Simulation summary

We ran r²SCAN+rVV10 shifted to the HSE06 gap on PuPbTl2Cl8 [P2/m] and found that its refractive index at 589 nm at 36° to the c axis is 1.95, its index of refraction at 589 nm along a principal axis tilted 48° from a is 1.99 and its RI at 589 nm (along b) is 2.02.
When Pu3NpK4O8 [R-3m] is calculated with r²SCAN shifted to the HSE06 gap, the ordinary-ray index of refraction at a wavelength of 589 nm is 2.88 and the c-axis refractive index at 589 nm is 2.04.
When Ce2CaPN5 [I4/mcm] is calculated with r²SCAN shifted to the HSE06 gap, the ordinary-ray index of refraction at a wavelength of 589 nm is 4.07 and the c-axis refractive index at 589 nm is 3.50.
We ran r²SCAN shifted to the HSE06 gap on SrOHI [C2/m] and found that its refractive index at 589 nm at 10° to the c axis is 1.83, its RI at 589 nm (along b) is 1.84 and its refractive index at 589 nm nearly normal to the bc plane is 1.86.
When C24H36N2NiO8 [P1] is calculated with r²SCAN+rVV10 shifted to the HSE06 gap, the refractive index for 589 nm light polarised at an angle of 3° to the b-axis is 1.61, the index of refraction at 589 nm along a principal axis tilted 36° from a is 1.65 and the refractive index at 589 nm at 34° to the c axis is 1.68.
In experiments on CoF3 (R-3c), the refractive index is 1.703 (at 589 nm, in the basal plane) and the refractive index is 1.726 (at 589 nm, along c). We ran r²SCAN+U shifted to the HSE06 gap on CoF3 [C222] and found that its a-axis refractive index at 589 nm is 1.69, its RI at 589 nm (along b) is 1.70 and its c-axis refractive index at 589 nm is 1.65.
When Hg2SiF8 [C2/m] is calculated with r²SCAN shifted to the HSE06 gap, the RI at 589 nm (along b) is 1.55, the index of refraction at 589 nm along a principal axis tilted 29° from a is 1.63 and the refractive index at 589 nm at 20° to the c axis is 1.65.
We ran r²SCAN shifted to the HSE06 gap on ScYNa2O4 [P2/m] and found that its refractive index at 589 nm normal to the ab plane is 1.78, its RI at 589 nm (along b) is 1.88 and its a-axis refractive index at 589 nm is 1.88.
We ran r²SCAN shifted to the HSE06 gap on GaRaSiH [P3m1] and found that its ordinary-ray index of refraction at a wavelength of 589 nm is 4.38 and its c-axis refractive index at 589 nm is 3.69.
We ran r²SCAN+rVV10 shifted to the HSE06 gap on ErTl2Br5 [C2/c] and found that its refractive index at 589 nm nearly normal to the bc plane is 2.11, its refractive index at 589 nm at 5° to the c axis is 2.14 and its RI at 589 nm (along b) is 2.15.
When V2TiBaO8 [P-3m1] is calculated with r²SCAN shifted to the HSE06 gap, the ordinary-ray index of refraction at a wavelength of 589 nm is 2.11 and the c-axis refractive index at 589 nm is 2.14.
We ran r²SCAN+rVV10 shifted to the HSE06 gap on AgCuGa2Te2Se2 [C2] and found that its RI at 589 nm (along b) is 3.45, its index of refraction at 589 nm along a principal axis tilted 3° from a is 3.45 and its n(589 nm) nearly ⊥ ab is 3.53.
We ran r²SCAN shifted to the HSE06 gap on BaNbB2O6 [R-3] and found that its ordinary-ray index of refraction at a wavelength of 589 nm is 2.57 and its c-axis refractive index at 589 nm is 1.85.
We ran r²SCAN shifted to the HSE06 gap on Pr2MoB2O9 [P-1] and found that its refractive index at 589 nm at 19° to the c axis is 1.90, its index of refraction at 589 nm along a principal axis tilted 34° from a is 1.94 and its refractive index for 589 nm light polarised at an angle of 31° to the b-axis is 1.99.
When Ba11C2N10 [P42/mnm] is calculated with r²SCAN shifted to the HSE06 gap, the ordinary-ray index of refraction at a wavelength of 589 nm is 2.99 and the c-axis refractive index at 589 nm is 2.74.
When Ce3LiS6 [Cmc21] is calculated with r²SCAN shifted to the HSE06 gap, the a-axis refractive index at 589 nm is 3.11, the RI at 589 nm (along b) is 3.27 and the c-axis refractive index at 589 nm is 3.01.
When ScNa3Sb2Te6 [C2/m] is calculated with r²SCAN+rVV10 shifted to the HSE06 gap, the RI at 589 nm (along b) is 4.70, the refractive index at 589 nm nearly normal to the bc plane is 4.53 and the refractive index at 589 nm at 8° to the c axis is 3.78.
When CrMgF5 [P21/c] is calculated with r²SCAN+U shifted to the HSE06 gap, the c-axis refractive index at 589 nm is 1.48, the n(589 nm) for E ⊥ bc is 1.49 and the RI at 589 nm (along b) is 1.50.
We ran r²SCAN shifted to the HSE06 gap on PuCrMgO6 [P21/c] and found that its RI at 589 nm (along b) is 2.33, its refractive index at 589 nm at 38° to the c axis is 2.50 and its index of refraction at 589 nm along a principal axis tilted 34° from a is 2.71.
We ran r²SCAN shifted to the HSE06 gap on IrTiLi4O6 [C2] and found that its index of refraction at 589 nm along a principal axis tilted 35° from a is 2.26, its refractive index at 589 nm at 20° to the c axis is 1.97 and its refractive index for 589 nm light polarised at an angle of 38° to the b-axis is 2.10.
We ran r²SCAN+rVV10 shifted to the HSE06 gap on P2Br4 [P-1] and found that its index of refraction at 589 nm along a principal axis tilted 24° from a is 1.95, its refractive index at 589 nm at 37° to the c axis is 2.19 and its refractive index for 589 nm light polarised at an angle of 16° to the b-axis is 2.33.
When C19H16O2 [P-1] is calculated with r²SCAN+rVV10 shifted to the HSE06 gap, the index of refraction at 589 nm along a principal axis tilted 10° from a is 1.69, the refractive index at 589 nm at 46° to the c axis is 1.88 and the refractive index for 589 nm light polarised at an angle of 33° to the b-axis is 1.98.
When SnGe3S4 [Pm] is calculated with r²SCAN+rVV10 shifted to the HSE06 gap, the index of refraction at 589 nm along a principal axis tilted 20° from a is 3.95, the RI at 589 nm (along b) is 4.01 and the refractive index at 589 nm at 20° to the c axis is 4.18.
When HgBiKS3 [P21/m] is calculated with r²SCAN+rVV10 shifted to the HSE06 gap, the refractive index at 589 nm at 26° to the c axis is 2.64, the index of refraction at 589 nm along a principal axis tilted 36° from a is 2.78 and the RI at 589 nm (along b) is 3.06.
When CeRa2O4 [Pbam] is calculated with r²SCAN shifted to the HSE06 gap, the a-axis refractive index at 589 nm is 2.01, the RI at 589 nm (along b) is 2.05 and the c-axis refractive index at 589 nm is 2.08.
When AsSeS [C2/m] is calculated with r²SCAN+rVV10 shifted to the HSE06 gap, the index of refraction at 589 nm along a principal axis tilted 6° from a is 3.50, the n(589 nm) nearly ⊥ ab is 6.00 and the RI at 589 nm (along b) is 6.31.
We ran r²SCAN+rVV10 shifted to the HSE06 gap on C8H12Br4CuN6 [P21/c] and found that its RI at 589 nm (along b) is 1.94, its index of refraction at 589 nm along a principal axis tilted 49° from a is 1.98 and its refractive index at 589 nm at 38° to the c axis is 2.19.
We ran r²SCAN+rVV10 shifted to the HSE06 gap on KBrCl6 [C2/m] and found that its refractive index at 589 nm at 7° to the c axis is 1.94, its RI at 589 nm (along b) is 1.96 and its refractive index at 589 nm nearly normal to the bc plane is 2.42.
We ran r²SCAN+rVV10 shifted to the HSE06 gap on DyHCl2 [P63/mmc] and found that its ordinary-ray index of refraction at a wavelength of 589 nm is 2.04 and its c-axis refractive index at 589 nm is 1.91.
We ran r²SCAN+rVV10 shifted to the HSE06 gap on BS [R3m] and found that its ordinary-ray index of refraction at a wavelength of 589 nm is 2.59 and its c-axis refractive index at 589 nm is 2.20.
We ran r²SCAN shifted to the HSE06 gap on RbCa2Ta3O10 [P4/mmm] and found that its ordinary-ray index of refraction at a wavelength of 589 nm is 1.96 and its c-axis refractive index at 589 nm is 2.01.
When C7H8N2OS2 [P-1] is calculated with r²SCAN+rVV10 shifted to the HSE06 gap, the index of refraction at 589 nm along a principal axis tilted 29° from a is 1.61, the refractive index for 589 nm light polarised at an angle of 45° to the b-axis is 2.01 and the refractive index at 589 nm at 36° to the c axis is 2.95.